[r²SCAN+rVV10] clean, 2×1-reconstructed (001) face of silicon, gain peak (mostly the antisymmetric N-H stretch of NH2 bonded to Si) in the infrared difference spectrum (after less before, reacting groups only, field normal to the surface, 20 cm-1 line width) of the step NH3(g) → NH2* + H* (at the two atoms of one dimer (bare Si and bare Si)), cell covering 2.4 square nanometres (remark: not checked against measurements; this method's intensities are noisy on Si and Ge, and weak ones by twofold or more; the product may have lower forms): gain in integrated IR intensity per cell, taken as that of one line of matching height = 1.3 km/mol